O₄PtTi in I4₁md, temperature: 300; r2SCAN+U; phonon thermal conductivity in the c direction at 300 K from the BTE with r2SCAN+U force constants 21.17 W/m·K